Computed values

The band of the bend of OH bonded to Si (the highest in wavenumber of 4 such; one mode per cell) at the reacting site before the step O-H* + HfCl4 → O-HfCl3* + HCl on amorphous SiO2 surface with 4.1 OH groups per nm² (cell area 1.5 nm²) was studied in GGA-PBEsol (remark: not checked against measurements; one small patch, and a learned potential made the glass; rough, from few k-points), where its absolute IR intensity A per cell (E ∥ surface, both directions summed) equals 180 km/mol.

The band of the Si-H stretch of SiH bonded to three Si (one mode per cell) at the reacting site after the step Si2H5* → SiH* + SiH4(g) (at two bonded surface atoms (Si-Si2H5 and Si-H)) on Si(110) covered with hydrogen except at the reacting site (cell area 1.3 nm²) was studied in rev-vdW-DF2 (remark: not checked against measurements; the product may have lower forms), where its IR intensity per cell with the field normal to the surface equals 4.6 km/mol.

Within rev-vdW-DF2, the band of the skeletal bend at Al bonded to three F and three O (mixed with the symmetric Al-F stretch of F bonded to two Al; motion of the slab's own bonds; one mode per cell) on fluorinated α-Al2O3(0001), with 15.3 bridging F per nm² (cell area 1.4 nm²) (remark: not checked against measurements; less sure, as it couples to atoms that were held) is found to have an IR intensity per cell with the field normal to the surface of 680 km/mol.

The band of the antisymmetric Si-N stretch of N bonded to Hf and two Si (one mode per cell) at the reacting site before the step N-HfCl3* + NH3 → N-HfCl2(NH2)* + HCl (earlier: HfCl4 binds at N-H and loses Cl as HCl) on β-Si3N4(0001) with 6.0 NH2 and 6.0 NH per nm² (1.5 nm² cell) was studied in GGA-PBEsol (remark: not checked against measurements), where its IR intensity per cell with the field normal to the surface equals 54 km/mol.

The band of the C-H stretch of CH2 bonded to C and N (the highest in wavenumber of 3 such; one mode per cell) at the reacting site after the step N-H* + Hf(NEtMe)4 → N-Hf(NEtMe)3* + HNEtMe on saturated AlN(10-10) with one Al–NH2 bond per topmost Al and one N–H bond per topmost N (cell area 0.9 nm²) was studied in r²SCAN+rVV10 (remark: not checked against measurements; noisy force constants; the product may have lower forms), where its IR intensity per cell with the field normal to the surface equals 15 km/mol.

Within r²SCAN+rVV10, the band of the antisymmetric Mo-C stretch of C bonded to Mo and O (mixed with the skeletal bend at Hf bonded to seven O; the higher in wavenumber of 2 such; 2 modes per cell) at the reacting site after the step Mo(CO)6 → Mo(CO)5* + CO on hydroxylated m-HfO2(-111) (2.3 terminal OH and 2.3 μ-OH per nm²) (cell area 1.3 nm²) (remark: not checked against measurements; the product may have lower forms) is found to have an IR intensity per cell with the field normal to the surface of 3.8 km/mol.

Within r²SCAN+rVV10, the band of the Hf-Cl stretch of Cl bonded to Hf (the higher in wavenumber of 2 such; one mode per cell) at the reacting site after the step O-H* + HfCl4 → O-HfCl3* + HCl on Ge(100)-(2×1) with 0.5 ML OH and 0.5 ML H (one of each on every dimer, OH all on one side of the row) (cell area 1.3 nm²) (remark: not checked against measurements; this method's intensities are noisy on Si and Ge, and weak ones by twofold or more; the product may have lower forms) is found to have an IR intensity per cell with the field normal to the surface of 40 km/mol.